Rh2SbAsSe2 (P21) / SevenNet-l3i5+D3(BJ) (machine-learned potential) / volume: 18.6 Å³ per atom
ZnInGaSe<sub>4</sub> (zinc indium gallium selenide) (I-4, tetragonal) / PET-OMAD-S (machine-learned potential) / volume: 24.9 Å³ per atom